Calculated properties

VNi2Ru2Si3 (#115) / GGA-PBEsol / density ρ: 7.849 g/cm3 / ⟨d_NN⟩: 2.406 Å / mean separation ⟨d⟩ between ruthenium and its 14 closest neighbors: 2.691 Å / mean separation ⟨d⟩ between nickel and its 14 closest neighbors: 2.698 Å
NiTi (#62), Mo_{Ti}, 1-in-16 replacement / r2SCAN+SOC (remark: doubtful: it includes the strain energy of another functional's geometry) / ΔE_sub: 1.2 eV
Ra2ScPtO6 (#225), N_{O}, 1-in-24 replacement / GGA-PBEsol / electronic density of states near the Fermi level (within about 0.4 eV): 0.520 states/eV per atom
YZnIn6 (#123), neutral v_{Y}, supercell size: 32 atoms / HSE06 / electronic density of states near the Fermi level (within about 0.4 eV): 0.410 states/eV per atom
YLF (lithium yttrium fluoride), (001)-oriented surface, 10.7 Å thick film / HISS / conduction band minimum below the vacuum level: 1.2 eV
SrPdZnGa (#160), neutral v_{Pd}, pure-element reservoirs, 32-atom supercell / HSE06 (remark: doubtful: it includes the strain energy of another functional's geometry) / formation energy E_f: 1.9 eV
HfZrCN (#156) / BEEF-vdW (remark: doubtful: it includes the strain energy of another functional's geometry) / formation enthalpy: -1.2 eV atom⁻¹
Sc3ZnAl3Ge2 (P-62m) / r²SCAN / volume per atom: 18 Å³/atom
Si15Cl (#8), intermediate pair / MS0 (remark: doubtful: it includes the strain energy of another functional's geometry) / pair interaction energy E_int (negative values indicate attraction): -2.929 eV
HgZn2SeTe2 (P3m1), neutral Hg vacancy (next to 4 Te), 36-atom cell / r²SCAN / average nearest-neighbor outward relaxation at the defect site: -0.351 Å / maximum host-atom displacement Δr_max: 0.393 Å
Pd3Ni7 (100) surface (#12), 6.4 Å thick film / HSE06 / calculated VBM–CBM gap: 0.0 eV
PdNi4S8 (#216) / GGA-PBEsol / electronic density of states near the Fermi level (within about 0.4 eV): 0.488 states/eV per atom / Hill shear modulus: 24.69 GPa / Hill Young's modulus E_H: 67.60 GPa / elastic tensor component C11: 112.8 GPa / elastic tensor component C12: 72.64 GPa / elastic tensor component C44: 28.37 GPa
bcc elemental iron (110) surface (#229), 7.9 Å thick film / r²SCAN / work function φ: 4.9 eV [experimental value: work function = 5.05 eV (bcc, single crystal, (110) face)]
HfNb5Mn4Ru2 (#107), distant pair / HSEsol / electronic density of states near the Fermi level (within about 0.4 eV): 0.279 states/eV per atom
BaAl2Sn2 (100) surface (#139), 9.3 Å thick film / r²SCAN (remark: doubtful) / electronic density of states near the Fermi level (within about 0.2 eV): 0.431 states/eV per atom
TiNbWAl (F-43m), (110) surface, 6.7 Å film / LDA / electronic density of states near the Fermi level (within about 0.2 eV): 0.834 states/eV per atom